{"compound": "Cd3HgO4", "space_group": "Pmn21", "method": "r²SCAN", "net magnetic moment μ [Bohr magnetons per atom]": 0.00}
{"compound": "Mn7Fe", "space_group": "Fm-3m", "method": "r²SCAN", "net magnetic moment μ [Bohr magnetons per atom]": 1.37}
{"compound": "AgAs2Er", "space_group": "P4/nmm", "method": "r2SCAN+rVV10", "remark": "4f moments left out", "net magnetic moment μ [Bohr magnetons per atom]": 0.00}
{"compound": "Ca3Nb2O8", "space_group": "I41/a", "method": "HSE", "net magnetic moment μ [Bohr magnetons per atom]": 0.00}
{"compound": "Al2OTi3", "space_group": "P4132", "method": "r²SCAN", "net magnetic moment μ [Bohr magnetons per atom]": 0.00}
{"compound": "NdScSb", "space_group": "I4/mmm", "method": "r2SCAN+rVV10", "remark": "4f moments left out", "net magnetic moment μ [Bohr magnetons per atom]": 0.00}
{"compound": "HSeTa", "space_group": "P-3m1", "method": "rev-vdW-DF2", "net magnetic moment μ [Bohr magnetons per atom]": 0.00}
{"compound": "BiSSbTe2", "space_group": "R3m", "method": "r2SCAN+D4", "net magnetic moment μ [Bohr magnetons per atom]": 0.00}
{"compound": "B2Ni5", "space_group": "C2/c", "method": "GGA-PBEsol", "net magnetic moment μ [Bohr magnetons per atom]": 0.00}
{"compound": "Ga8Sb7P", "space_group": "F-43m", "method": "HSE", "net magnetic moment μ [Bohr magnetons per atom]": 0.00}
{"compound": "Ce4S4Te3", "space_group": "C2", "method": "r2SCAN+rVV10", "remark": "the magnetic order is undecided", "net magnetic moment μ [Bohr magnetons per atom]": 0.00}
{"compound": "La2O7Pd2", "space_group": "Fd-3m", "method": "r²SCAN", "net magnetic moment μ [Bohr magnetons per atom]": 0.00}
{"compound": "GeO5Sr3", "space_group": "I4cm", "method": "r2SCANh", "net magnetic moment μ [Bohr magnetons per atom]": 0.00}
{"compound": "In16O32VZn7", "space_group": "P-43m", "method": "r2SCANh", "remark": "the magnetic order is undecided", "net magnetic moment μ [Bohr magnetons per atom]": 0.04}
{"compound": "La4Au2O", "space_group": "Cmce", "method": "r²SCAN", "net magnetic moment μ [Bohr magnetons per atom]": 0.00}
{"compound": "gittinsite (CaO7Si2Zr)", "method": "r²SCAN", "net magnetic moment μ [Bohr magnetons per atom]": 0.00}